First-principles data

AgNa4F4Br [Cm, monoclinic] by r2SCAN (remark: doubtful: the cell and its end members may not have kept one structure) -> energy relative to the composition-weighted average of Ag5F4Br and Na5F4Br in their I4/m forms 4.971 meV atom⁻¹
Ag2Na3F4Br [Cm, monoclinic] by PBEsol (remark: doubtful: the cell and its end members may not have kept one structure) -> energy relative to the composition-weighted average of Ag5F4Br and Na5F4Br in their I4/m forms 5.626 meV atom⁻¹
Na2Ag3F4Br [Cm] by r2SCAN (remark: doubtful: the cell and its end members may not have kept one structure) -> energy relative to the composition-weighted average of Ag5F4Br and Na5F4Br in their I4/m forms 4.652 meV atom⁻¹